First-principles data

## rhombohedral W3Ta2 (R-3m, #166)
optB86b-vdW results
D(E) averaged from about 0.2 eV below to about 0.2 eV above E_F: 0.406 states/eV per atom

## hexagonal LuPdGe (P63mc, #186)
r2SCAN results
D(E) averaged from about 0.2 eV below to about 0.2 eV above E_F: 0.495 states/eV per atom

## NaTl-type LiGa, (001) in-plane biaxial strain of -1%
vdW-DF2 results
remark: doubtful
D(E) averaged from about 0.2 eV below to about 0.2 eV above E_F: 0.179 states/eV per atom

## tetragonal CaNi2P2 (I4/mmm, #139)
PBE results
D(E) averaged from about 0.2 eV below to about 0.2 eV above E_F: 0.449 states/eV per atom

## TiS (P-6m2)
r²SCAN+rVV10 results
remark: doubtful
D(E) averaged from about 0.2 eV below to about 0.2 eV above E_F: 0.161 states/eV per atom

## Ti2AlC MAX phase, (0001) in-plane biaxial strain of -0.75%
WC results
D(E) averaged from about 0.2 eV below to about 0.2 eV above E_F: 0.351 states/eV per atom

## tetragonal Ti2TaNbC4 (P4/mmm, #123)
optB88-vdW results
D(E) averaged from about 0.2 eV below to about 0.2 eV above E_F: 0.311 states/eV per atom

## hexagonal TiMoZrC (P63mc, #186)
PBE results
D(E) averaged from about 0.2 eV below to about 0.2 eV above E_F: 1.150 states/eV per atom

## bcc niobium metal, (001) in-plane biaxial strain of -1.5%
LDA results
D(E) averaged from about 0.2 eV below to about 0.2 eV above E_F: 1.439 states/eV per atom
mean Fermi velocity ⟨v_F⟩: 5.817 10⁵ m/s
strain energy per atom: 5.584 meV per atom
average in-plane stress (tensile positive): -3.861 GPa

## tetragonal AlAg (P4/nmm, #129), using the TiAg cell parameters
SCAN results
D(E) averaged from about 0.2 eV below to about 0.2 eV above E_F: 0.375 states/eV per atom
mean Fermi velocity ⟨v_F⟩: 9.208 10⁵ m/s

## rhombohedral Al2PAs (R-3m, #166)
LDA results
D(E) averaged from about 0.2 eV below to about 0.2 eV above E_F: 0.320 states/eV per atom
mean Fermi velocity ⟨v_F⟩: 7.182 10⁵ m/s

## tetragonal Hf2Si (dihafnium silicide) (I4/mcm, #140)
PBE results
D(E) averaged from about 0.2 eV below to about 0.2 eV above E_F: 0.414 states/eV per atom

## nickeline (nickel monoarsenide) (P63/mmc, #194), +2% (11-20) biaxial strain, out-of-plane dimension fixed
r2SCAN results
D(E) averaged from about 0.2 eV below to about 0.2 eV above E_F: 0.495 states/eV per atom
mean Fermi velocity ⟨v_F⟩: 6.233 10⁵ m/s
unscreened plasma energy averaged over polarisation directions: 6.530 eV
orientation-averaged ρλ product: 8.539 10⁻¹⁶ Ω m²

## inverse perovskite Sc3InN
rev-vdW-DF2 results
D(E) averaged from about 0.2 eV below to about 0.2 eV above E_F: 0.479 states/eV per atom

## trigonal NbW2 (P-3m1, #164)
PBE results
D(E) averaged from about 0.2 eV below to about 0.2 eV above E_F: 0.442 states/eV per atom
mean Fermi velocity ⟨v_F⟩: 8.060 10⁵ m/s

## rocksalt titanium monocarbide
PW91 results
D(E) averaged from about 0.2 eV below to about 0.2 eV above E_F: 0.149 states/eV per atom

## cubic ScCu (Pm-3m, #221), using the YCu cell parameters
r2SCAN results
D(E) averaged from about 0.2 eV below to about 0.2 eV above E_F: 0.780 states/eV per atom
mean Fermi velocity ⟨v_F⟩: 4.750 10⁵ m/s
unscreened plasma energy averaged over polarisation directions: 5.013 eV
orientation-averaged ρλ product: 10.43 10⁻¹⁶ Ω m²

## delta-Pd2Al3
PBE results
D(E) averaged from about 0.2 eV below to about 0.2 eV above E_F: 0.242 states/eV per atom

## hexagonal LaCu2 (P6/mmm, #191), +1.6% [0001] uniaxial strain
LDA results
D(E) averaged from about 0.2 eV below to about 0.2 eV above E_F: 0.584 states/eV per atom
mean Fermi velocity ⟨v_F⟩: 5.604 10⁵ m/s
strain energy per atom: 0.940 meV per atom
uniaxial stress (tension positive): 0.873 GPa

## TiRhNiAl (P4mm)
PBEsol results
D(E) averaged from about 0.2 eV below to about 0.2 eV above E_F: 0.848 states/eV per atom
mean Fermi velocity ⟨v_F⟩: 3.030 10⁵ m/s
isotropic shear modulus μ (Hill approximation): 63.17 GPa
E_Hill: 170.4 GPa
elastic tensor component C11: 243.9 GPa
elastic tensor component C12: 137.1 GPa

## rhombohedral Sb (R-3m), +1% uniaxial strain along [1-100], other dimensions held
PBE+D3(BJ) results
remark: doubtful
D(E) averaged from about 0.2 eV below to about 0.2 eV above E_F: 0.084 states/eV per atom

## A15 Zr3Au
r2SCAN results
D(E) averaged from about 0.2 eV below to about 0.2 eV above E_F: 0.945 states/eV per atom

## tetragonal NbAgCuAl (P4mm, #99)
LDA results
D(E) averaged from about 0.2 eV below to about 0.2 eV above E_F: 0.299 states/eV per atom
mean Fermi velocity ⟨v_F⟩: 6.458 10⁵ m/s

## cubic NbW3 (Pm-3m, #221), using the NbIr3 cell parameters
r2SCAN results
D(E) averaged from about 0.2 eV below to about 0.2 eV above E_F: 1.196 states/eV per atom
mean Fermi velocity ⟨v_F⟩: 4.118 10⁵ m/s